Simulation summary

Within r2SCAN+rVV10, Mg3HgTe4 in P-43m, no. 215 is found to have a F_vib(50 K) of 24 meV/atom, a F_vib(100 K) of 17 meV/atom, a F_vib(200 K) of -10 meV/atom, a F_vib(298 K) of -48 meV/atom, a F_vib(600 K) of -209 meV/atom and a F_vib(1000 K) of -481 meV/atom.